Computed values

## hexagonal PPdY (space group P63/mmc), biaxial ε∥ = +2%, (0001) plane
r2SCAN+rVV10 results
theoretical electronic band gap: 0.00 eV